First-principles data

| Compound | Symmetry | Case | Method | Result |
|---|---|---|---|---|
| Mg2CdZnO4 | P4/mmm, No. 123 | +1% biaxial strain in the (110) plane | MACE-MPA-0 (machine-learned potential) | E_strain 1.817 meV atom⁻¹; avg. in-plane stress (+ = tension) 2.613 GPa |
| CuLi2Sn | Fm-3m, No. 225 | - | DFT-LDA | formation energy -0.21 eV per atom |
| ZrSi2O6 | C222 | - | DFT (PBE) | conduction-band effective mass 0.64 m₀ |
| As4P3I3 | - | sheet | r2SCAN meta-GGA | computed direct band gap 0.416 eV |